At the rev-vdW-DF2 level, HCOOH* dissociation to CHOH* + O* on O/Mo(110) with an initial coverage of 10.7 O atoms/nm² (A = 1.12 nm²) (remark: this method missed its lab check on clean surfaces' barriers; the layer rearranges into a lower form than its reference; the layer has a lower arrangement that the search missed; the barrier may be far too high, as the path may not begin at the reactant's lowest pose; counts from the reactant's rearranged layer; the top may be too high, as its layer is in a higher form than the reactant's) shows a barrier height from the adsorbed reactant to the transition state of 1.13 eV.
According to r2SCAN+rVV10//rev-vdW-DF2, the reaction RuCp(CO)* → Ru(CO)* + (Cp)* on Ru(10-11) (remark: the same calculation in rev-vdW-DF2 missed its lab check; DFT didn't follow the whole path) has a barrier height from the adsorbed reactant to the transition state of 1.20 eV.